First-principles data

SrInAlTe4, (100) film, about 12 Å thick (on the ordered crystal's own axes), with S for the outermost Te by HSE => valence band maximum below the vacuum level 5.83 eV